Calculated properties

According to r2SCAN meta-GGA, CrSnO<sub>2</sub>F<sub>2</sub> (space group C2/c) has a largest local magnetic moment (spin contribution) of 2.830 μB.